Simulation summary

crystal  case  method  remark  result
amorphous HfO2 with 6.7 OH per nm²  reaction O-H* + HfCl4 → O-HfCl3* + HCl at a full inhibitor layer of imidazole (bound by imidazole + OH* → C3H3N2* + H2O; 3.3 per nm²), 1.19 nm² cell  r²SCAN+rVV10  an unconfirmed saddle; one patch of a glass that a learned potential made  reacting H···Cl separation at the transition state 1.40 angstrom; reacting Hf···O separation at the transition state 2.17 angstrom; reacting O···H separation at the transition state 1.49 angstrom; reacting Hf···Cl separation at the transition state 3.19 angstrom
bare Ru(0001)  reaction Hf(MeCp)2Me2 → C14H19Hf* + H* (by C-H scission; Hf(MeCp)2Me2 = dimethylbis(methylcyclopentadienyl)hafnium) at a full inhibitor layer of (dimethylamino)trimethylsilane (bound by SiMe3(NMe2) → SiC5H14N* + ½ H2; 1.9 per nm²), 1.57 nm² cell, gas at 10 Pa  transition-state theory on optB88-vdW//r²SCAN+rVV10  not checked against measurements; the inhibitors move aside, over an unknown barrier; with estimated vibrations  Arrhenius activation energy referenced to the adsorbed state at 250 °C 1.16 eV; decadic logarithm of the rate coefficient in s⁻¹ for reaction out of the adsorbed state at 250 °C 0.1; log10 of the reverse rate constant in s⁻¹ at 250 °C 7.9; base-10 logarithm of the reactive sticking coefficient, 250 °C -10.6
bare (100) face of TiN  reaction [C4H9S]* + TiI4 → I* + [C4H9S]TiI3 at a full inhibitor layer of butanethiol (bound by BuSH → C4H9S* + ½ H2; 5.6 per nm²), at a gas pressure of 10 Pa, in a 1.78 nm² simulation cell  transition-state theory on rev-vdW-DF2//r²SCAN+rVV10  not checked against measurements; from a constrained structure, not a true saddle; its electronic state is in doubt; the final products' energy is unknown; the reference layer relaxed to a lower form; the top may be a constrained point on the way into the layer; with estimated vibrations  log10(r_net / s⁻¹) per site at 250 °C, competing reactions neglected -38.6; log10(r_net / s⁻¹) per site at 400 °C, competing reactions neglected -30.3; log10(r_net / s⁻¹) per site at 550 °C, competing reactions neglected -25.0
clean W(110)  reaction MoO2(acac)2 → C10H13MoO6* + H* (by C-H scission; MoO2(acac)2 = bis(acetylacetonato)dioxomolybdenum) at a full inhibitor layer of acetic acid (bound by AcOH → C2H3O2* + ½ H2; 7.4 per nm²), at a gas pressure of 10 Pa, in a 1.48 nm² simulation cell  transition-state theory on rev-vdW-DF2//r²SCAN+rVV10  not checked against measurements; from a constrained structure, not a true saddle; the inhibitors move aside, over an unknown barrier; with estimated vibrations  Arrhenius activation energy referenced to the adsorbed state at 250 °C 3.78 eV; decadic logarithm of the rate coefficient in s⁻¹ for reaction out of the adsorbed state at 250 °C -27.7; base-10 logarithm of the reactive sticking coefficient, 250 °C -40.6
amorphous SiO2 with 4.1 OH per nm²  dicarbonyl(cyclopentadienyl)cobalt adsorbed on a full inhibitor layer of acetic acid (bound by AcOH + OH* → C2H3O2* + H2O; 3.4 per nm²), less one molecule per cell,, 1.45 nm² cell  optB88-vdW//r²SCAN+rVV10  not checked against measurements; one patch of a glass that a learned potential made; the slab has a lower form  adsorption energy for molecular (undissociated) adsorption, negative if favourable -0.81 eV
bare cubic TaN(100), distorted  tetraisopropoxohafnium adsorbed, 1.54 nm² cell  r²SCAN+rVV10  the ideal slab's distortion is peculiar to this cell  shortest adsorbate–surface Hf–N distance (Hf of the adsorbate, N of the surface) 2.18 angstrom; shortest adsorbate–surface O–Ta distance (O of the adsorbate, Ta of the surface) 2.11 angstrom; largest Hf-O bond stretch on adsorption 16 %; Bader charge of the adsorbate -0.58 e
bare Cu(111)  reaction Ru(EtCp)(NC4H4) → C11H12NRu* + H* (by C-H scission; Ru(EtCp)(NC4H4) = (ethylcyclopentadienyl)(pyrrolyl)ruthenium) at a full inhibitor layer of aniline (bound by aniline → C6H6N* + ½ H2; 5.4 per nm²), less one molecule per cell,, 1.48 nm² cell  rev-vdW-DF2//r²SCAN+rVV10  not checked against measurements  energy of the adsorbed products relative to the separated reactants 1.43 eV
clean Mo(110)  reaction C2H5* + H2 → C2H6 + H* at a full inhibitor layer of iodoethane (bound by EtI → C2H5* + I*; 2.6 per nm²), at a gas pressure of 10 Pa, in a 1.54 nm² simulation cell  transition-state theory on optB88-vdW//r²SCAN+rVV10  r2SCAN+rVV10 missed its lab check on layers' densities and losses; a lower path may exist; the loss may only thin the layer; the saddle may be that of another motion  log10(r_net / s⁻¹) per site at 150 °C, competing reactions neglected -3.6; log10(r_net / s⁻¹) per site at 250 °C, competing reactions neglected -2.3; log10(r_net / s⁻¹) per site at 350 °C, competing reactions neglected -1.4; log10(r_net / s⁻¹) per site at 450 °C, competing reactions neglected -0.8
a-Si3N4 surface bearing 4.3 NH2 groups and 4.3 NH groups per nm²  H2 adsorbed on a full inhibitor layer of butyltrihydroxysilane (bound by Si(nBu)(OH)3 + NH2* → SiC4H11O3* + NH3; 3.4 per nm²), 1.16 nm² of surface per supercell  rev-vdW-DF2//r²SCAN+rVV10  r2SCAN+rVV10 missed its lab check on layers' densities and losses; one patch of a glass that a learned potential made; the slab has a lower form  adsorption energy for molecular (undissociated) adsorption, negative if favourable -0.03 eV